B2 Fe2 U1 [I4/mmm, no. 139]; r²SCAN; calculated density: 11.22 g/cm^3; decomposition energy (negative if stable): 135 meV per atom; cohesive energy of the solid: 5.66 eV/atom; DOS at the Fermi level: 0.60 per eV per atom